We ran r2SCAN+rVV10 on a gain peak (mostly the O-H stretch of hydrogen-bonded OH bonded to three Hf) in the infrared difference spectrum (after less before, reacting groups only, field normal to the surface, 20 cm-1 line width) of the step O-H* + O-MoO2Cl* → (O)2MoO2* + HCl (earlier: MoO2Cl2 binds at O-H and loses Cl as HCl) on OH-covered monoclinic HfO2(-111) (2.3 terminal OH nm⁻², 2.3 bridging OH nm⁻²) (supercell cross-section 1.3 nm²) (remark: such values missed their lab check in r2SCAN+rVV10; other bonds also changed, which the equation doesn't show; the product may have lower forms) and found that its harmonic frequency is 3619 cm⁻¹.
We ran r2SCAN on HSE06 geometries on the hafnium-tin pair (Hf_Si–Sn_Si) in α-quartz SiO2 (charge -1, spin 1/2, about C1 symmetry, nucleus: O with 2 Si at 1.61 to 1.62 Å, 3.14 Å from the atom with the most spin) (remark: a lower, rearranged state exists) and found that its CQ(¹⁷O) is -5.47 MHz and its net spin within the atom's Voronoi cell is 0.064 electrons.